Calculated properties

We ran PET-MAD-S 1.6 (machine-learned potential) on AlAuF₁₂Pt₂ in P1̄, no. 2 and found that its volume is 12.9 Å3/atom.